Simulation summary

vdW-DF3-opt2 gives a (10$\bar{1}$1)-oriented surface of 1T-SiTe$_2$ (space group P$\bar{3}$m1, No. 164) a surface energy of 0.34 J/m2.

r²SCAN predicts that Sr$_2$AlGe$_3$ (space group Pnma, No. 62) has a shear modulus of 32 GPa and a Young's modulus of 79 GPa.

GGA-PBEsol gives GaTi$_{15}$O$_{32}$ (space group P$\bar{4}$m2, No. 115) a volume of 11.3 Å³/atom.

the study of doping limits (r²SCAN+rVV10, against HSE06's band edges) gives Cu$_2$ZnSiSeS$_3$ (space group Pc, No. 7) a p-type doping limit above the valence-band top of 0.32 eV, a n-type doping limit below the conduction-band bottom of 1.74 eV and a lower doping limit of 0.32 eV.

r²SCAN gives LiPr$_2$NbO$_6$ (space group P2$_1$/c, No. 14) a formation energy of -3.27 eV/atom.

r²SCAN+rVV10 predicts that HfSi$_2$O$_6$ (space group C2/c, No. 15) has a density of 4.87 g/cm³, an energy above competing phases of 64 meV/atom and a cohesive energy of 7.01 eV/atom.

r²SCAN+U gives Y$_4$Mo$_4$O$_{11}$ (space group Pbam, No. 55) a density of 6.08 g/cm³ and an energy above competing phases of 107 meV/atom.

r²SCAN predicts that ScMo (space group Pm-3m) has a largest atomic moment of 1.36 μB, a magnetisation of 0.00 T, a size of the spin polarisation at Fermi level of 0.00 % and a lead of parallel spins over the best other order of -16 meV per magnetic atom.

r²SCAN gives a (12$\bar{3}$5)-oriented surface of Ba$_4$SrZr$_5$O$_{15}$ (space group R$\bar{3}$m, No. 166) a surface energy of 1.45 J/m2.

r²SCAN gives Pt5CdSi (space group P4/mmm) a formation energy of -0.48 eV/atom.

r²SCAN gives Ta$_5$Mo$_{11}$ (space group Pm, No. 6) a formation energy of -0.12 eV/atom.

r²SCAN predicts that SmRh (space group Pm-3m) has an adsorption energy of H by r2SCAN of -0.97 eV, an adsorption energy of S by r2SCAN of -2.684 eV and an adsorption energy of H less that of S by r2SCAN of 1.72 eV.

r²SCAN gives Ag$_3$Ni$_3$TeO$_8$ (space group C2/m, No. 12) a density of 6.48 g/cm³, an energy above competing phases of 25 meV/atom, a cohesive energy of 4.03 eV/atom and a states at Fermi level of 0.21 per eV per atom.

HSE gives ScMoO$_4$ (space group P$\bar{1}$, No. 2) a calculated least direct gap of 1.91 eV and a calculated band gap with spin-orbit coupling of 1.91 eV.

r²SCAN gives Zr$_2$TcAl$_3$ (space group P6$_3$/mmc, No. 194) a mean energy of a set of vacancies of 2.56 eV.

r²SCAN predicts that a (100)-oriented surface of B1 LiH has an ionization energy of 4.33 eV.